Simulation summary

Crystal & Space group & Case & Functional & Remark & Result & experimental value \\
\hline
CoNiSi₂ (010) surface & Pmc2₁, orthorhombic & 5.7 Å thick film & PET-OMat-S (machine-learned potential) & - & surface energy 2.89 J/m² & - \\
Si₂GeSn & P4̄m2, tetragonal & neutral silicon antisite on the tin site (Si_Sn), 32-atom host supercell, chemical potentials taken from the elemental phases & GGA-PBE & doubtful: it includes the strain energy of another functional's geometry & formation energy -0.59 eV & - \\
t-hafnium dioxide (100) surface & - & 7.0 Å thick film & PBE0@PBE & - & electron affinity 1.00 eV & HfO2 (phase not stated): electron affinity 2.7 eV \\
vanadium(IV) oxide(R) & - & (100)-oriented surface, 9.1 Å thick film & GGA-PBEsol & doubtful & work function 5.74 eV & VO2 (P21/c): work function 4.81 eV \\